DFT results

| formula | symmetry | system | experimental value | theory | remark | result |
|---|---|---|---|---|---|---|
| Y$_{6}$InGaN$_{8}$ | C2/m | - | - | SevenNet-l3i5 (machine-learned potential) | - | arithmetic mean of the Voigt and Reuss shear moduli 78.81 GPa; Young's modulus (Voigt–Reuss–Hill average) 204.9 GPa; Poisson's ratio (Hill) 0.300; v$_{L}$ (polycrystal) 6.695 km s⁻¹; S-wave velocity of the polycrystalline material 3.576 km s⁻¹; θ$_{D}$^el 493.7 K |
| CdHgSTe | R3m | - | - | DFT (PBE) | doubtful | arithmetic mean of the Voigt and Reuss shear moduli 12.30 GPa; Young's modulus (Voigt–Reuss–Hill average) 33.46 GPa; single-crystal elastic constant C11 57.80 GPa; single-crystal elastic constant C12 31.17 GPa; single-crystal elastic constant C13 27.23 GPa; single-crystal elastic constant C33 71.28 GPa |
| Zn4S2SeTe | P1 | P1 order with 58% unlike pairs | - | PET-OMat-S (machine-learned potential) | - | arithmetic mean of the Voigt and Reuss shear moduli 27.57 GPa; Young's modulus (Voigt–Reuss–Hill average) 71.15 GPa; Γ-point frequency of the computational cell's topmost phonon branch 290.6 cm⁻¹; relative energy vs. Cm ordering 5.702 meV/atom |
| Ta$_{10}$Ge$_{3}$Si$_{3}$ | Fmm2 | - | - | PET-OMat-S (machine-learned potential) | - | arithmetic mean of the Voigt and Reuss shear moduli 103.8 GPa; Young's modulus (Voigt–Reuss–Hill average) 265.7 GPa; Poisson's ratio (Hill) 0.280; v$_{L}$ (polycrystal) 5.051 km s⁻¹; S-wave velocity of the polycrystalline material 2.790 km s⁻¹; θ$_{D}$^el 364.0 K |
| MgCd2ZnO4 | Amm2 | - | - | MACE-MPA-0 (machine-learned potential) | - | arithmetic mean of the Voigt and Reuss shear moduli 28.05 GPa; Young's modulus (Voigt–Reuss–Hill average) 77.13 GPa |
| In$_{2}$AlAs$_{2}$Sb | P3m1 | - | - | PET-MAD-S 1.6 (machine-learned potential) | - | arithmetic mean of the Voigt and Reuss shear moduli 25.36 GPa; Young's modulus (Voigt–Reuss–Hill average) 65.81 GPa; single-crystal elastic constant C11 89.28 GPa; single-crystal elastic constant C12 36.55 GPa; single-crystal elastic constant C13 32.45 GPa; single-crystal elastic constant C33 107.6 GPa |
| Fe$_{2}$Co$_{3}$Ni$_{3}$ | Pmc2$_{1}$ | - | - | MACE-MPA-0 (machine-learned potential) | - | arithmetic mean of the Voigt and Reuss shear moduli 87.99 GPa; Young's modulus (Voigt–Reuss–Hill average) 227.4 GPa; Poisson's ratio (Hill) 0.292; v$_{L}$ (polycrystal) 5.911 km s⁻¹; S-wave velocity of the polycrystalline material 3.201 km s⁻¹; θ$_{D}$^el 474.9 K |
| CoMgAl$_{4}$O$_{8}$ | F$\bar{4}$3m | - | - | rigid-ion Morse (force field) | - | arithmetic mean of the Voigt and Reuss shear moduli 81.72 GPa; Young's modulus (Voigt–Reuss–Hill average) 216.9 GPa; single-crystal elastic constant C11 268.9 GPa; single-crystal elastic constant C12 179.4 GPa; single-crystal elastic constant C44 122.2 GPa; Poisson's ratio (Hill) 0.327 |
| ScY$_{2}$AlO$_{6}$ | R3 | - | - | MACE-MPA-0 (machine-learned potential) | - | arithmetic mean of the Voigt and Reuss shear moduli 72.31 GPa; Young's modulus (Voigt–Reuss–Hill average) 189.0 GPa; single-crystal elastic constant C11 285.2 GPa; single-crystal elastic constant C12 137.2 GPa; single-crystal elastic constant C13 98.74 GPa; single-crystal elastic constant C33 242.3 GPa |
| Al$_{4}$PAs$_{3}$ | Pc | - | - | MACE-MPA-0 (machine-learned potential) | - | arithmetic mean of the Voigt and Reuss shear moduli 37.35 GPa; Young's modulus (Voigt–Reuss–Hill average) 98.12 GPa; Poisson's ratio (Hill) 0.314; Vickers hardness (empirical model) 5.640 GPa; v$_{L}$ (polycrystal) 6.426 km s⁻¹; S-wave velocity of the polycrystalline material 3.349 km s⁻¹ |
| SiGe | P63/mmc | - | - | SevenNet-0 (machine-learned potential) | doubtful: it relaxed to a cell whose proportions differ from the given one's by over 8% | arithmetic mean of the Voigt and Reuss shear moduli 26.15 GPa; Young's modulus (Voigt–Reuss–Hill average) 71.46 GPa; energy difference ΔE with respect to the P3m1 phase 287.2 meV/atom |
| SrMnF$_{4}$ | I4/mcm | - | - | CHGNet 0.3.0 (machine-learned potential) | doubtful: the cell is unstable against strain in DFT | arithmetic mean of the Voigt and Reuss shear moduli 13.09 GPa; Young's modulus (Voigt–Reuss–Hill average) 36.63 GPa; single-crystal elastic constant C11 89.83 GPa; single-crystal elastic constant C12 41.93 GPa; single-crystal elastic constant C13 45.73 GPa; single-crystal elastic constant C33 99.38 GPa |
| Li$_{2}$TiTeO$_{6}$ | R3 | - | - | MACE-MPA-0+D3(BJ) (machine-learned potential) | - | arithmetic mean of the Voigt and Reuss shear moduli 94.85 GPa; Young's modulus (Voigt–Reuss–Hill average) 231.6 GPa; single-crystal elastic constant C11 252.0 GPa; single-crystal elastic constant C12 60.78 GPa; single-crystal elastic constant C13 90.63 GPa; single-crystal elastic constant C33 259.1 GPa |
| caesium bromide | Pm$\bar{3}$m | at the lattice parameters of CsCl | unstrained CsBr (CsCl type, Pm-3m): C12 8.07 GPa (single crystal, 298 K, adiabatic), C44 7.6 GPa (single crystal, 286 K); unstrained CsBr (Pm-3m): shear modulus 8.8 GPa, Young's modulus 22.3 GPa (polycrystal, 300 K, Hill average computed from single-crystal elastic constants), C11 30 GPa (300 K) | PBE+D3(BJ) | - | arithmetic mean of the Voigt and Reuss shear moduli 14.15 GPa; Young's modulus (Voigt–Reuss–Hill average) 36.01 GPa; single-crystal elastic constant C11 42.48 GPa; single-crystal elastic constant C12 18.28 GPa; single-crystal elastic constant C44 15.71 GPa |
| ZrSi5C4Ge2 | R3 | - | - | MACE-MPA-0 (machine-learned potential) | - | arithmetic mean of the Voigt and Reuss shear moduli 51.31 GPa; Young's modulus (Voigt–Reuss–Hill average) 134.3 GPa; single-crystal elastic constant C11 184.5 GPa; single-crystal elastic constant C12 95.96 GPa; single-crystal elastic constant C13 65.24 GPa; single-crystal elastic constant C33 232.5 GPa |
| In3AlP2Sb2 | Amm2 | - | - | DFT (PBE) | - | arithmetic mean of the Voigt and Reuss shear moduli 25.34 GPa; Young's modulus (Voigt–Reuss–Hill average) 64.87 GPa; Poisson's ratio (Hill) 0.280; Vickers hardness (empirical model) 3.826 GPa; v$_{L}$ (polycrystal) 4.178 km s⁻¹; S-wave velocity of the polycrystalline material 2.310 km s⁻¹ |
| GaAlP2 | P3m1 | - | - | DFT (LDA) | - | arithmetic mean of the Voigt and Reuss shear moduli 48.50 GPa; Young's modulus (Voigt–Reuss–Hill average) 123.6 GPa; single-crystal elastic constant C11 162.9 GPa; single-crystal elastic constant C12 62.49 GPa; single-crystal elastic constant C13 45.72 GPa |
| sodium metathioantimonite | R$\bar{3}$m | - | - | DFT (PBE) | - | arithmetic mean of the Voigt and Reuss shear moduli 27.17 GPa; Young's modulus (Voigt–Reuss–Hill average) 67.41 GPa; single-crystal elastic constant C11 92.27 GPa; single-crystal elastic constant C12 25.45 GPa; single-crystal elastic constant C13 24.56 GPa |
| In$_{4}$Se$_{3}$S | P$\bar{6}$m2 | - | - | PET-MAD-S 1.6+D3(BJ) (machine-learned potential) | - | arithmetic mean of the Voigt and Reuss shear moduli 15.89 GPa; Young's modulus (Voigt–Reuss–Hill average) 40.59 GPa; Γ-point frequency of the computational cell's topmost phonon branch 274.2 cm⁻¹; energy relative to the P3m1 ordering with 17% unlike pairs 0.048 meV/atom |
| Pd$_{4}$B$_{3}$ | C2/c | - | - | SevenNet-0 (machine-learned potential) | - | arithmetic mean of the Voigt and Reuss shear moduli 35.37 GPa; Young's modulus (Voigt–Reuss–Hill average) 99.34 GPa; Poisson's ratio (Hill) 0.404; v$_{L}$ (polycrystal) 4.825 km s⁻¹; S-wave velocity of the polycrystalline material 1.933 km s⁻¹; θ$_{D}$^el 289.0 K |
| KRuHf$_{2}$O$_{6}$ | C2/m | - | - | MACE-MPA-0 (machine-learned potential) | - | arithmetic mean of the Voigt and Reuss shear moduli 26.15 GPa; Young's modulus (Voigt–Reuss–Hill average) 70.18 GPa; Poisson's ratio (Hill) 0.342; v$_{L}$ (polycrystal) 4.069 km s⁻¹; S-wave velocity of the polycrystalline material 1.995 km s⁻¹; θ$_{D}$^el 270.6 K |
| GaAl6BN8 | P-42m | - | - | PET-OMAD-S (machine-learned potential) | - | arithmetic mean of the Voigt and Reuss shear moduli 123.8 GPa; Young's modulus (Voigt–Reuss–Hill average) 310.0 GPa; single-crystal elastic constant C11 319.3 GPa; single-crystal elastic constant C12 146.5 GPa; single-crystal elastic constant C13 162.5 GPa; single-crystal elastic constant C33 294.9 GPa |
| Re3P | I-42m | - | - | PET-OMat-S (machine-learned potential) | - | arithmetic mean of the Voigt and Reuss shear moduli 88.71 GPa; Young's modulus (Voigt–Reuss–Hill average) 240.1 GPa; single-crystal elastic constant C11 440.8 GPa; single-crystal elastic constant C12 244.4 GPa; single-crystal elastic constant C13 180.4 GPa; single-crystal elastic constant C33 385.0 GPa |
| TaW3Si8 | Cmmm | - | - | PET-OMAD-S (machine-learned potential) | - | arithmetic mean of the Voigt and Reuss shear moduli 157.1 GPa; Young's modulus (Voigt–Reuss–Hill average) 375.3 GPa |